DFT results

Task: estimate the harmonic transition-state theory on r2SCAN+rVV10//rev-vdW-DF2 result for *CH2C(CH2)CH2O → *CH2C(CH)CH2O + *H over Ru(10-15) (remark: the same calculation in rev-vdW-DF2 missed its lab check on barriers).
Answer: log10 of the forward rate constant in s⁻¹ (200 °C) 8.1, log10 of the forward rate constant in s⁻¹ (300 °C) 8.9, log10 of the forward rate constant in s⁻¹ (400 °C) 9.5 and log10 of the backward rate constant in s⁻¹ (300 °C, per site at unit coverages) 6.3

Q: What does harmonic transition-state theory on RPBE//rev-vdW-DF2 give for Zn(C2H5)2_ads + MoO2Br2_ads → Zn(C2H5)2Br_ads + MoO2Br_ads over Mo(110) (remark: no saddle, and the path may rise further; a reactant or product has no intact minimum)?
A: The log10 of the forward rate constant in s⁻¹ (200 °C, per site at unit coverages) is -0.1, the log10 of the forward rate constant in s⁻¹ (300 °C, per site at unit coverages) is 2.0 and the log10 of the forward rate constant in s⁻¹ (400 °C, per site at unit coverages) is 3.4.